{"formula": "orthorhombic La2AgInS5", "sg": "Cmc21", "xc": "r2SCAN meta-GGA", "electric field gradient V_zz at Ag [×10²¹ V/m²]": -3.94, "silver electric field gradient (EFG) asymmetry parameter": 0.76, "electric field gradient V_zz at In [×10²¹ V/m²]": 3.59, "indium electric field gradient (EFG) asymmetry parameter": 0.17, "In quadrupolar coupling magnitude [MHz]": 66.9, "highest zero-field quadrupole resonance frequency of the In nuclei [MHz]": 11.1}